rhombohedral Nb2VWC3 (space group R3m), neutral W antisite on the vanadium site, 28-atom cell, from the pure elements by r2SCAN+SOC (remark: doubtful: it includes the strain energy of another functional's geometry) -> defect formation energy 0.70 eV
rhombohedral Bi4As3 (space group R-3m), neutral As self-interstitial, 28-atom cell, Bi-rich by DFT-r2SCAN -> defect formation energy 0.51 eV
Hf3Zr3VBi2 (space group P31m), neutral Zr vacancy, 27-atom cell, from the pure elements by SevenNet-l3i5 (machine-learned potential) -> defect formation energy 1.56 eV
orthorhombic CaMg2S3 (space group Immm), neutral missing Ca atom, 30-atom cell, from the pure elements by SCAN+rVV10 (remark: doubtful: it includes the strain energy of another functional's geometry) -> defect formation energy 7.67 eV
orthorhombic V3Cr3Mn2 (space group Pmmm), neutral missing vanadium atom (site 3 of 3), 32-atom cell, from the pure elements by SevenNet-l3i5 (machine-learned potential) -> defect formation energy 2.75 eV
Rb4MnBr6 (space group R-3c), neutral Br vacancy, 44-atom cell, from the pure elements by DFT-PBEsol -> defect formation energy 3.57 eV
orthorhombic Sr2Au4AgGa3 (space group C222), neutral Ag antisite on the Au site (site 1 of 3), 30-atom cell, from the pure elements by DFT-HSE06 (remark: doubtful: it includes the strain energy of another functional's geometry) -> defect formation energy 0.55 eV
tetragonal Mg3ZrPd4 (space group P4/mmm), neutral missing Mg atom (14-fold site), 32-atom cell, from the pure elements by BEEF-vdW -> defect formation energy 2.01 eV